First-principles data

* LuAu2 in P6/mmm, uniaxially strained by +1.2% along [0001]: r2SCAN meta-GGA average volume per atom 20.7 A^3/atom
* Ce2O2Cl5 in Cmmm, -2.25% biaxial strain in the (010) plane: GGA-PBEsol average volume per atom 25.3 A^3/atom
* HfSi6C3Ge4 in R3m: PET-MAD-S 1.6 (machine-learned potential) average volume per atom 17.0 A^3/atom
* LuYIn6 in P4/mmm: r2SCAN meta-GGA average volume per atom 24.2 A^3/atom